Computed values

r2SCAN+U run on GdCo3O6 (C2/m) finished: electron mass (at 4° from a) = 1.1 m_e, electron mass (along b) = 1.3 m_e, electron mass (at 4° from the normal to the ab plane) = 1.7 m_e
r2SCAN+U run on ZnNiSnF6 (P312) finished: electron mass (in the ab plane) = 6.1 m_e, electron mass (along c) = 3.8 m_e
DFT (r2SCAN) run on trigonal NaMg2RhH8 (P-3m1, #164) finished: electron mass (in the ab plane) = 0.47 m_e, electron mass (along c) = 0.88 m_e
r2SCAN+U run on trigonal Ac3Al2VO9 (P-3m1, #164) finished: electron mass (in the ab plane) = 6.5 m_e
r2SCAN+U+rVV10 run on tetragonal K3MnBr5 (I4/mcm, #140) finished: electron mass (in the ab plane) = 2.1 m_e, electron mass (along c) = 1.9 m_e
DFT (r2SCAN) run on monoclinic Na3Bi2ScO6 (C2/m, #12) finished: electron mass (at 3° from a) = 0.92 m_e, electron mass (along b) = 0.94 m_e, electron mass (at 3° from the normal to the ab plane) = 4.1 m_e
r2SCAN+rVV10 run on monoclinic TlIn2NpCl6 (C2/m, #12) finished: electron mass (at 6° from a) = 0.84 m_e, electron mass (along b) = 1.4 m_e, electron mass (at 6° from the normal to the ab plane) = 5.6 m_e
r2SCAN+rVV10 run on monoclinic KScGeTe3 (P2_1/m, #11) finished: electron mass (along b) = 0.14 m_e, electron mass (along a) = 1.4 m_e, electron mass (normal to the ab plane) = 6.2 m_e